Q: What does band alignment in G0W0 (on r2SCAN's bands) give for a trigonal PbCdTeO6(2-1-12) slab (space group P312)?
A: The ionisation energy of the most stable surface (G₀W₀) is 8.96 eV and the EA (G0W0) is 6.51 eV.

Q: What does band alignment in G0W0 (on r2SCAN's bands) give for a hexagonal RbAs4O6I(0001) slab (space group P6/mmm)?
A: The ionisation energy of the most stable surface (G₀W₀) is 7.34 eV and the EA (G0W0) is 2.78 eV.